Simulation summary

Within DD-PBE0, an H-occupied O vacancy in amorphous Sn-Zn oxide with Sn:Zn = 2:1 (6 electron-trapping sites sampled, Fermi level at the CBM) (remark: a learned potential made the glass; not checked against measurements) is found to have a fraction of sites where charge state +1 has the lowest formation energy of 100 %.